Computed values

| formula | system | theory | remark | long-range migration barrier from the deepest site (charge +2) [eV] |
|---|---|---|---|---|
| oxygen vacancy in amorphous In–Ga–Zn–O (In:Ga:Zn = 1:2:1) | 171-atom sample no. 8 | DD-PBE0 | a learned potential made the glass; not checked against measurements; corrected for the glass's own relaxation | 1.37 |